DFT results

r2SCAN gives Ba on Ga's site in β-Ga2O3 (space group C2/m) (tetrahedral Ga site, charge -1) an on-site force constant of Ba (softest direction) of 12.4 eV/Å², an on-site force constant of Ba (intermediate direction) of 15.9 eV/Å² and an on-site force constant of Ba (stiffest direction) of 17.4 eV/Å².